DFT results

DD-PBE0 on HSE06 geometries gives a substitutional Os impurity at the Si site (Os<sub>Si</sub>) in 4H-SiC (4H polytype, charge -1, spin 1/2, on the hexagonal site of Si, about Cs symmetry, nucleus: Si with 4 C at 1.88 to 1.90 Å, 3.09 Å from the atom with the most spin, mean of 2 alike) (remark: the isotropic part lacks core polarization) a ²⁹Si isotropic hyperfine coupling constant of -12.9 MHz and a ²⁹Si anisotropic hyperfine parameter b (with A∥ = a + 2b) of -0.90 MHz. DD-PBE0 on HSE06 geometries gives Zn on Si's site next to interstitial Ni in diamond cubic Si (space group Fd-3m) (charge 0, spin 1, about C3v symmetry, nucleus: Si with 4 Si at 2.34 to 2.37 Å and 1 Ni at 2.59 Å, 2.59 Å from the atom with the most spin, mean of 3 alike) (remark: the ground state is unsure; the isotropic part lacks core polarization) a ²⁹Si isotropic hyperfine coupling constant of 3.41 MHz and a ²⁹Si anisotropic hyperfine parameter b (with A∥ = a + 2b) of 0.65 MHz.